Within DFT (PBEsol), Ti3Co5Al2 [P4/mmm] is found to have a formation energy per atom of -0.52 eV per atom. A sheet of Sn2S2SeTe [Pm] (1 layer) was studied in PBEsol+D3(BJ) (remark: doubtful), where its E_vac − EF equals 5.70 eV. Within hybrid DFT (HSE06), cobalt at the copper position (Co_Cu) in BiCuBaSe₃ [P1̄] (1 in every 6 substituted) (remark: doubtful: it includes the strain energy of another functional's geometry) is found to have a ΔE_sub of -0.02 eV. A neutral Ti-on-Ir antisite in Ti2IrRh9 [P4/mmm] (48-atom cell, from the pure elements) was studied in MACE-MPA-0 (machine-learned potential), where its E_form equals -2.67 eV.